Calculated properties

formula; symmetry; system; functional; remark; result
HfZrO4; Pc; Ti at the Hf position, total magnetic moment 2 μB for q = +2 and 1 μB for q = +1; HSE06 + one-dimensional multiphonon theory; "the same atoms are lower as another defect; the host also self-traps holes; such values missed their lab check badly, and real capture can be far faster"; "hole trapping cross-section at 300 K, direct multiphonon mechanism, trap charge +1 before capture 6e-18 cm²; hole trapping cross-section at 150 K, direct multiphonon mechanism, trap charge +1 before capture 2.8e-19 cm²; hole trapping cross-section at 450 K, direct multiphonon mechanism, trap charge +1 before capture 2.7e-17 cm²; nonradiative hole capture coefficient at 300 K, direct multiphonon emission, for a centre initially in charge state +1 4.5e-11 cm³/s; thermal activation energy of σp near 300 K, hole capture by the defect in charge state +1 0.11 eV"
wurtzite GaN; -; defect pair of Ca at the Ga position and Be at the Ga position, total magnetic moment 1 μB for q = +1 and 0 μB for q = 0; r2SCAN + one-dimensional multiphonon theory with HSE06 coupling; "one charge would lose its carrier to a band; from an extrapolated curve; such values missed their lab check badly, and real capture can be far faster"; hole trapping cross-section at 300 K, direct multiphonon mechanism, trap charge 0 before capture 9.5e-19 cm²
4H-SiC; P6_3mc; Al at the C position, hexagonal C site, spin moment 1 μB in charge state 0 and 0 μB in charge state -1, metastable in charge state -1; DD-r2SCAN + one-dimensional multiphonon theory with HSE06 coupling; "the same atoms are lower as another defect; other routes probably dominate; such values missed their lab check badly, and real capture can be far faster"; direct multiphonon electron capture cross-section at 300 K, charge state 0 4.3e-21 cm²
β-Si3N4; P63/m; vacancy of Si next to interstitial H, net spin 1 μB at charge 0 and 0 μB at charge -1; HISS + one-dimensional multiphonon theory with HSE06 coupling; "from an extrapolated curve; near or past the s-wave limit, so it only shows fast capture; such values missed their lab check badly, and real capture can be far faster"; hole trapping cross-section at 300 K, direct multiphonon mechanism, trap charge -1 before capture 5.3e-14 cm²
monoclinic HfO2; P21/c; S on O's site next to interstitial H, on the O site with 3 Hf neighbours at a mean 2.08 Å, net spin 0 μB at charge +3 and 1 μB at charge +2; r2SCAN + one-dimensional multiphonon theory with HSE06 coupling; "it has rearranged away from the named sites; one charge is never the lowest (negative U); from an extrapolated curve; other routes probably dominate; such values missed their lab check badly, and real capture can be far faster"; direct multiphonon electron capture cross-section at 300 K, charge state +3 4.3e-16 cm²